First-principles data

| Formula | Functional | Remark | Result |
|---|---|---|---|
| formation of MoBr$_3$ and HBr from MoBr$_4$ and a free H atom via gas-phase abstraction | PW6B95-D3(BJ)//ωB97X-D3(BJ) | the same calculation in ωB97M-V missed its lab check on activation energies | ΔH‡(298 K) from separated reactants on the quartet surface 6.2 kJ mol⁻¹ |
| gas-phase reaction WBr4 + H2 → WHBr3 + HBr | r2SCAN-D4//ωB97M-V | not checked against measurements; the saddle lies below the separated products; oxidative addition wasn't searched | one-step enthalpic barrier at 298 K, measured from the isolated reactants 106.5 kJ mol⁻¹ |